{"compound": "diamond cubic Si", "space_group": "Fd-3m, cubic", "system": "Ru(i), total magnetic moment 1 μB for q = +1 and 2 μB for q = 0", "method": "r2SCAN", "remark": "one charge would lose its carrier to a band", "mass-weighted displacement ΔQ between charge states +1 and 0 [amu^½ Å]": 0.56, "maximum atomic displacement between charge states +1 and 0 [Å]": 0.03}